Calculated properties

Q: What does transition-state theory on optB88-vdW//r2SCAN+rVV10 (no better than guessing on published processes) give for the initial uptake of HfCl4 after the inhibitor diethyl sulfide (100 Pa; a full layer wherever it stays) on bare ruthenium(0001) versus amorphous HfO2, OH coverage 6.7 nm⁻² (at 10 Pa precursor) (remark: r2SCAN+rVV10 missed its lab check on sticking probabilities; first steps on ideal surfaces, not a film's selectivity; one patch of a glass that a learned potential made; this approach missed its lab check on selectivity; uptake on HfO2 may be too high; uptake on Ru(0001) is rough)?
A: The log10[uptake rate on Ru(0001) / uptake rate on HfO2] at 150 °C is 0.0.